Computed values

With r2SCAN meta-GGA, we obtain for VCo7 in P-6m2 an average volume of vanadium atoms by Bader partitioning of 9.2 Å3 and an average volume of cobalt atoms by Bader partitioning of 11.1 Å3.
With r2SCAN meta-GGA, we obtain for V2Ni6Ru in #12 an average volume of vanadium atoms by Bader partitioning of 9.1 Å3, an average volume of nickel atoms by Bader partitioning of 11.4 Å3 and an average volume of ruthenium atoms by Bader partitioning of 15.0 Å3.
Calculations on K3Sc3SnSe8 in #166 with r²SCAN+rVV10 yield an average volume of potassium atoms by Bader partitioning of 21.5 Å3, an average volume of scandium atoms by Bader partitioning of 10.8 Å3, an average volume of tin atoms by Bader partitioning of 17.0 Å3 and an average volume of selenium atoms by Bader partitioning of 36.2 Å3.
Calculations on Hf5Ru6Zn in #71 with r2SCAN meta-GGA yield an average volume of hafnium atoms by Bader partitioning of 12.6 Å3, an average volume of ruthenium atoms by Bader partitioning of 19.9 Å3 and an average volume of zinc atoms by Bader partitioning of 12.7 Å3.
With r2SCAN meta-GGA, we obtain for Ca3Ni6Si2 in Im-3m an average volume of calcium atoms by Bader partitioning of 13.2 Å3, an average volume of nickel atoms by Bader partitioning of 15.0 Å3 and an average volume of silicon atoms by Bader partitioning of 17.6 Å3.
With r²SCAN+rVV10, we obtain for matlockite-type BaBrF an average volume of barium atoms by Bader partitioning of 24.4 Å3, an average volume of bromine atoms by Bader partitioning of 36.1 Å3 and an average volume of fluorine atoms by Bader partitioning of 14.2 Å3.
With r²SCAN+rVV10, we obtain for C13H9NOS in P21 an average volume of carbon atoms by Bader partitioning of 9.7 Å3, an average volume of hydrogen atoms by Bader partitioning of 6.4 Å3, an average volume of oxygen atoms by Bader partitioning of 18.4 Å3, an average volume of nitrogen atoms by Bader partitioning of 15.7 Å3 and an average volume of sulfur atoms by Bader partitioning of 23.8 Å3.
With r2SCAN meta-GGA, we obtain for Ba2AgAl4Ge3 in #115 an average volume of barium atoms by Bader partitioning of 26.2 Å3, an average volume of silver atoms by Bader partitioning of 27.2 Å3, an average volume of aluminum atoms by Bader partitioning of 13.5 Å3 and an average volume of germanium atoms by Bader partitioning of 31.8 Å3.
With r²SCAN+U+rVV10, we obtain for CaInVCl6 in P312 an average volume of calcium atoms by Bader partitioning of 13.2 Å3, an average volume of indium atoms by Bader partitioning of 30.8 Å3, an average volume of vanadium atoms by Bader partitioning of 9.4 Å3 and an average volume of chlorine atoms by Bader partitioning of 32.7 Å3.
With r2SCAN meta-GGA, we obtain for Ni5GeAs2 in #71 an average volume of nickel atoms by Bader partitioning of 10.9 Å3, an average volume of germanium atoms by Bader partitioning of 14.7 Å3 and an average volume of arsenic atoms by Bader partitioning of 15.8 Å3.
Calculations on Ca6GaGe2 in #71 with r2SCAN meta-GGA yield an average volume of calcium atoms by Bader partitioning of 18.2 Å3, an average volume of gallium atoms by Bader partitioning of 58.0 Å3 and an average volume of germanium atoms by Bader partitioning of 42.8 Å3.
Calculations on LaCu5Zn7 in Imm2 with r2SCAN meta-GGA yield an average volume of lanthanum atoms by Bader partitioning of 20.7 Å3, an average volume of copper atoms by Bader partitioning of 13.7 Å3 and an average volume of zinc atoms by Bader partitioning of 14.5 Å3.
Calculations on CsSF5 in #11 with r2SCAN meta-GGA yield an average volume of cesium atoms by Bader partitioning of 36.2 Å3, an average volume of sulfur atoms by Bader partitioning of 10.9 Å3 and an average volume of fluorine atoms by Bader partitioning of 15.6 Å3.
Calculations on La3FeBi in #160 with r²SCAN+rVV10 yield an average volume of lanthanum atoms by Bader partitioning of 25.8 Å3, an average volume of iron atoms by Bader partitioning of 18.3 Å3 and an average volume of bismuth atoms by Bader partitioning of 48.1 Å3.
Calculations on Zr6TaIr5 in #65 with r2SCAN meta-GGA yield an average volume of zirconium atoms by Bader partitioning of 13.0 Å3, an average volume of tantalum atoms by Bader partitioning of 20.2 Å3 and an average volume of iridium atoms by Bader partitioning of 23.6 Å3.
Calculations on RbBaPdF6 in #74 with r2SCAN meta-GGA yield an average volume of rubidium atoms by Bader partitioning of 28.7 Å3, an average volume of barium atoms by Bader partitioning of 24.8 Å3, an average volume of palladium atoms by Bader partitioning of 12.4 Å3 and an average volume of fluorine atoms by Bader partitioning of 16.6 Å3.
Calculations on Na3UF7 in Cm with r²SCAN+U yield an average volume of sodium atoms by Bader partitioning of 8.6 Å3, an average volume of uranium atoms by Bader partitioning of 16.9 Å3 and an average volume of fluorine atoms by Bader partitioning of 16.8 Å3.
With r2SCAN meta-GGA, we obtain for PdGeF6 in #163 an average volume of palladium atoms by Bader partitioning of 14.7 Å3, an average volume of germanium atoms by Bader partitioning of 5.4 Å3 and an average volume of fluorine atoms by Bader partitioning of 12.8 Å3.
Calculations on Rb2TiCl5F in #107 with r²SCAN+rVV10 yield an average volume of rubidium atoms by Bader partitioning of 27.0 Å3, an average volume of titanium atoms by Bader partitioning of 7.8 Å3, an average volume of chlorine atoms by Bader partitioning of 30.1 Å3 and an average volume of fluorine atoms by Bader partitioning of 18.5 Å3.
With r²SCAN+rVV10, we obtain for Na2PmYTe4 in #10 an average volume of sodium atoms by Bader partitioning of 10.1 Å3, an average volume of promethium atoms by Bader partitioning of 20.4 Å3, an average volume of yttrium atoms by Bader partitioning of 16.5 Å3 and an average volume of tellurium atoms by Bader partitioning of 49.2 Å3.
With r²SCAN+U, we obtain for CrVMoO7 in #2 an average volume of chromium atoms by Bader partitioning of 7.6 Å3, an average volume of vanadium atoms by Bader partitioning of 7.6 Å3, an average volume of molybdenum atoms by Bader partitioning of 10.9 Å3 and an average volume of oxygen atoms by Bader partitioning of 15.8 Å3.
With r2SCAN meta-GGA, we obtain for TlSbO4 in #65 an average volume of thallium atoms by Bader partitioning of 14.8 Å3, an average volume of antimony atoms by Bader partitioning of 9.6 Å3 and an average volume of oxygen atoms by Bader partitioning of 13.7 Å3.
With r2SCAN meta-GGA, we obtain for CuAsSe in #62 an average volume of copper atoms by Bader partitioning of 15.2 Å3, an average volume of arsenic atoms by Bader partitioning of 22.7 Å3 and an average volume of selenium atoms by Bader partitioning of 26.4 Å3.
With r2SCAN meta-GGA, we obtain for La4PdIn3 in #123 an average volume of lanthanum atoms by Bader partitioning of 25.2 Å3, an average volume of palladium atoms by Bader partitioning of 27.7 Å3 and an average volume of indium atoms by Bader partitioning of 35.1 Å3.